crystal & space group & theory & mean Bader charge (Y) [e] & mean Bader charge (In) [e] & mean Bader charge (S) [e] \\
\hline
YInS2 & R3m & r2SCAN+rVV10 & 2.01 & 0.68 & -1.34 \\